Calculated properties

## LaCo2Cu [R3m]
r2SCAN with spin–orbit coupling results
m_orb(La) for M ∥ c: -0.011 μ_B
orbital moment per La atom (M ∥ a): -0.004 μ_B

## CuMnTe4 [P2/m]
r2SCAN with spin–orbit coupling results
orbital moment μ_L of Mn for spins parallel to [1 0 −0.86]: 0.038 μ_B

## Mn2Pd8Al [C2/m]
r2SCAN with spin–orbit coupling results
orbital magnetic moment of manganese with spins along the b axis: 0.017 μ_B
orbital moment μ_L of Mn for spins parallel to [0.17 0 1]: 0.015 μ_B

## Zr2VNi9 [P4/mmm]
r2SCAN with spin–orbit coupling results
orbital moment per V atom (M ∥ a): -0.009 μ_B

## MnPt4Zn3 [I4/mmm]
r2SCAN with spin–orbit coupling results
m_orb(Mn) for M ∥ c: 0.038 μ_B
m_orb(Pt) for M ∥ c: 0.015 μ_B
orbital moment per Mn atom (M ∥ a): 0.029 μ_B
orbital moment per Pt atom (M ∥ a): 0.015 μ_B

## SrFeNiP2 [I-4m2]
r2SCAN with spin–orbit coupling results
m_orb(Fe) for M ∥ c: 0.018 μ_B
Fe orbital magnetic moment (spin quantization axis along [1 −1 0]): 0.040 μ_B

## CoCuAs [P4/nmm]
r2SCAN with spin–orbit coupling results
m_orb(Co) for M ∥ c: 0.006 μ_B
orbital moment per Co atom (M ∥ a): 0.016 μ_B

## FePt8Al2 [C2/m]
r2SCAN with spin–orbit coupling results
orbital magnetic moment of iron with spins along the b axis: 0.055 μ_B
orbital moment μ_L of Fe for spins parallel to [0.76 0 1]: 0.061 μ_B

## MgAlCrS4 [Imma]
r2SCAN with spin–orbit coupling results
orbital magnetic moment of chromium with spins along the b axis: -0.016 μ_B
m_orb(Cr) for M ∥ c: -0.017 μ_B

## Ca2MnIr2 [Immm]
r2SCAN with spin–orbit coupling results
m_orb(Ir) for M ∥ c: 0.036 μ_B
orbital moment μ_L of Mn for spins parallel to [1 −0.01 0]: 0.022 μ_B
orbital moment μ_L of Ir for spins parallel to [1 −0.01 0]: 0.081 μ_B

## VPt2Au [P4/mmm]
r2SCAN with spin–orbit coupling results
orbital moment μ_L of V for spins parallel to [0 1 −0.01]: 0.055 μ_B

## Fe(CO3)(O2) [P1]
r2SCAN with spin–orbit coupling results
orbital moment μ_L of Fe for spins parallel to [1 −0.34 −0.38]: 0.027 μ_B
orbital moment μ_L of Fe for spins parallel to [0.43 1 −0.28]: 0.022 μ_B

## MnFeB [Cmcm]
r2SCAN with spin–orbit coupling results
m_orb(Mn) for M ∥ c: 0.015 μ_B
m_orb(Fe) for M ∥ c: 0.048 μ_B
orbital moment per Mn atom (M ∥ a): 0.016 μ_B
orbital moment per Fe atom (M ∥ a): 0.047 μ_B

## NiPtAu2 [P4mm]
r2SCAN with spin–orbit coupling results
m_orb(Pt) for M ∥ c: 0.092 μ_B
Ni orbital magnetic moment (spin quantization axis along [110]): 0.039 μ_B
Pt orbital magnetic moment (spin quantization axis along [110]): 0.098 μ_B

## Y2Fe2Co15 [R-3m]
r2SCAN with spin–orbit coupling results
m_orb(Y) for M ∥ c: -0.023 μ_B
m_orb(Fe) for M ∥ c: 0.064 μ_B
orbital moment per Fe atom (M ∥ a): 0.061 μ_B

## Ti3Nb2Mn [P21/m]
r2SCAN with spin–orbit coupling results
orbital moment μ_L of Mn for spins parallel to [1 0 −0.28]: 0.004 μ_B
orbital moment μ_L of Mn for spins parallel to [0.57 0 1]: 0.007 μ_B

## NiIrPt2 [R3m]
r2SCAN with spin–orbit coupling results
m_orb(Ni) for M ∥ c: 0.045 μ_B
orbital moment per Ni atom (M ∥ a): 0.013 μ_B

## LaCrWO6 [P-31c]
r2SCAN with spin–orbit coupling results
m_orb(Cr) for M ∥ c: -0.026 μ_B

## VCrB3 [Cmcm]
r2SCAN with spin–orbit coupling results
orbital moment μ_L of V for spins parallel to [0.42 0.14 1]: -0.002 μ_B
orbital moment μ_L of Cr for spins parallel to [0.42 0.14 1]: -0.005 μ_B
orbital moment μ_L of V for spins parallel to [0.43 −0.22 1]: 0.001 μ_B
orbital moment μ_L of Cr for spins parallel to [0.43 −0.22 1]: -0.005 μ_B

## NbCoCuAl [F-43m]
r2SCAN with spin–orbit coupling results
Nb orbital magnetic moment (spin quantization axis along [1 −1 1]): -0.012 μ_B
Co orbital magnetic moment (spin quantization axis along [1 −1 1]): 0.039 μ_B
Co orbital magnetic moment (spin quantization axis along [110]): 0.045 μ_B

## Fe4Zn5 [I4/mmm]
r2SCAN with spin–orbit coupling results
m_orb(Fe) for M ∥ c: 0.050 μ_B
orbital moment per Fe atom (M ∥ a): 0.055 μ_B

## Pb3MnBr8 [C222]
r2SCAN with spin–orbit coupling results
orbital moment per Mn atom (M ∥ a): 0.013 μ_B
orbital magnetic moment of manganese with spins along the b axis: 0.013 μ_B

## Fe2CoGaN [P4/mmm]
r2SCAN with spin–orbit coupling results
orbital moment per Ga atom (M ∥ a): -0.004 μ_B

## Co2Ni7Pt2 [C2/m]
r2SCAN with spin–orbit coupling results
orbital moment μ_L of Co for spins parallel to [1 0 −0.57]: 0.084 μ_B
orbital moment μ_L of Pt for spins parallel to [1 0 −0.57]: 0.100 μ_B
orbital moment μ_L of Co for spins parallel to [0.92 0 1]: 0.078 μ_B
orbital moment μ_L of Pt for spins parallel to [0.92 0 1]: 0.097 μ_B

## Hf2Mn2In [Cmmm]
r2SCAN with spin–orbit coupling results
orbital magnetic moment of hafnium with spins along the b axis: -0.042 μ_B
orbital moment per Hf atom (M ∥ a): -0.030 μ_B

## Zr5FePb3 [P63/mcm]
r2SCAN with spin–orbit coupling results
m_orb(Fe) for M ∥ c: 0.052 μ_B
m_orb(Pb) for M ∥ c: 0.002 μ_B
orbital moment per Pb atom (M ∥ a): 0.002 μ_B

## FeAgZn [P4/nmm]
r2SCAN with spin–orbit coupling results
m_orb(Fe) for M ∥ c: 0.063 μ_B
orbital moment per Fe atom (M ∥ a): 0.050 μ_B

## ScFe4Sn6 [I-42m]
r2SCAN with spin–orbit coupling results
m_orb(Fe) for M ∥ c: 0.062 μ_B
orbital moment per Sc atom (M ∥ a): 0.007 μ_B
orbital moment per Fe atom (M ∥ a): 0.075 μ_B

## Co5Pt2 [C2/m]
r2SCAN with spin–orbit coupling results
Pt orbital magnetic moment (spin quantization axis along [3 0 −1]): 0.082 μ_B
orbital magnetic moment of platinum with spins along the b axis: 0.093 μ_B

## ZrNi5 [P6/mmm]
r2SCAN with spin–orbit coupling results
orbital moment per Zr atom (M ∥ a): -0.005 μ_B

## V6PdSn [Pm-3]
r2SCAN with spin–orbit coupling results
V orbital magnetic moment (spin quantization axis along [1 −1 −1]): -0.017 μ_B

## FeNiIr2 [C2/m]
r2SCAN with spin–orbit coupling results
orbital moment μ_L of Fe for spins parallel to [1 0 0.87]: 0.085 μ_B
orbital moment μ_L of Ni for spins parallel to [1 0 0.87]: 0.036 μ_B
orbital moment μ_L of Fe for spins parallel to [−0.17 0 1]: 0.077 μ_B
orbital moment μ_L of Ni for spins parallel to [−0.17 0 1]: -0.005 μ_B